BeBr2 in Ibam, Se substituting for Br, 25% Se | PBEsol+D3 | theoretical widest gap near the Fermi level 3.567 eV | theoretical gap between filled and empty levels 0.365 eV
rhombohedral Cs4RbCuSb2 in R-3m, no. 166 | PET-OMAD-S (machine-learned potential) | volume 41.8 Å³ per atom
rhombohedral ordered Ga0.6Al0.4P0.2Sb0.8 in R3m, no. 160 | r2SCAN+SOC | theoretical band gap 0.00 eV
tetragonal ScAu4 (001) in I4/m, no. 87, 6.0 Å slab | HSE03 | theoretical band gap 0.00 eV
tetragonal NbCo2Al3 in P4/mmm, no. 123 | SevenNet-l3i5 (machine-learned potential) | lowest optical phonon at the zone centre (negative if imaginary) 117.1 cm⁻¹
monoclinic ordered ZnSnP1.5Sb0.5 in C2, no. 5, neutral zinc monovacancy, 32-atom host supercell | HSE06 | theoretical widest gap near the Fermi level 0.580 eV | theoretical gap between filled and empty levels 0.580 eV
Na2PuCl6 in C2/m | r2SCAN (remark: doubtful: the run may have ended in a false, metastable or unconverged electronic or spin state) | largest spin moment on one atom 4.347 μB
rhombohedral Pt3Cu4 in R3m, no. 160 | PBEsol | theoretical band gap 0.00 eV
monoclinic TeSe5 (100) in C2, no. 5, 21.1 Å slab | r2SCAN (remark: doubtful: it includes the strain energy of another functional's geometry) | surface energy 0.24 J/m²
NdY3S6 in P21/m, (100) surface, 10.3 Å film | PBEsol | magnetic moment 0.30 μB per atom
Ag2PdCoF6 in P-1, (110) surface, 12.8 Å film | HSEsol | electron affinity 5.68 eV
monoclinic ordered Ba0.5Ca0.5CO3 (010) in P21/m, no. 11, 10.4 Å slab | HSE06 | ionization energy 7.22 eV
trigonal Ba3Ti2PbO9 in P-3m1, no. 164, neutral oxygen monovacancy (next to 2 Ti), 30-atom supercell, referenced to the pure elements | r2SCAN | formation energy 1.88 eV
trigonal NbTi2SiC4 (11-20) in P3m1, no. 156, 8.1 Å slab | WC | work function 3.53 eV
monoclinic ordered Hf0.5Zr0.5SSe in C2/m, no. 12, 2D form, 3-layer stack | optB88-vdW | electron affinity 5.43 eV
monoclinic Ti2TaAl9 (100) in C2/m, no. 12, 13.7 Å slab | HSE06 | work function 4.32 eV
La3Ga3Al in P-1, Gd substituting for La (next to 4 Al and 7 Ga), 1 in 12 | PBEsol | density of states within about 0.4 eV of the Fermi level 0.660 states/eV per atom | spin polarisation near the Fermi level -5.76 % | net spin moment of the cell 7.279 μB | largest spin moment on one atom 7.061 μB
K3Cl2I in P-3m1, (11-20) surface, 4.6 Å film | r2SCAN | ionization energy 5.73 eV
cubic Li3SrTa4O12 in Im-3, no. 204, gold replacing lithium, 1/6 substitution | WC (remark: doubtful: it includes the strain energy of another functional's geometry) | substitution energy 5.37 eV
trigonal Mg2NiO3 in P-3m1, no. 164 | r2SCAN | largest spin moment on one atom 1.667 μB
cubic Cu3AsSe4 in P-43m, no. 215, antimony replacing selenium, 1/16 substitution | PBEsol | substitution energy 0.86 eV
cubic HfZrRuCo in F-43m, no. 216 | PBEsol | magnetic moment 0.21 μB per atom
UO3 in P212121, (100) surface, 7.8 Å film | N12 (remark: doubtful: it includes the strain energy of another functional's geometry) | surface energy 0.48 J/m²
BC8 Si, substitutional molybdenum dopant, 1/64 substitution | PET-OMat-S (machine-learned potential) | substitution energy 1.89 eV
tetragonal Cs2YbBr4 in I4/mmm, no. 139 | r2SCAN | volume 40.7 Å³ per atom
orthorhombic VWB4 in Pmmm, no. 47 | RPA@r2SCAN | energy of mixing from VB2 and WB2 in the P6/mmm structure -6.917 meV/atom
orthorhombic Sr2OTe (110) in Cmcm, no. 63, 4.1 Å slab | HISS+SOC | theoretical band gap 2.72 eV
tetragonal Zr2Ni2Ag (101) in P4/mbm, no. 127, 8.9 Å slab | r2SCAN+rVV10 | surface energy 2.25 J/m²
orthorhombic Si2Se in Cmcm, no. 63, 2D form, 1L nanosheet | rVV10 | ionization energy 4.84 eV
ε-VPO5 in Cc, no. 9, silicon replacing phosphorus, 1/4 substitution | mTASK | net spin moment of the cell 1 μB | largest spin moment on one atom 0.138 μB
tetragonal ordered Ga0.5Al0.5As0.5Sb0.5 in P-4m2, no. 115, neutral aluminum monovacancy (next to 4 As), 32-atom supercell, referenced to the pure elements | r2SCAN | formation energy 3.79 eV
monoclinic Mg7In2Ga2 in C2/m, no. 12, thallium replacing indium, 1/6 substitution | PET-OMAD-S (machine-learned potential) | substitution energy 0.15 eV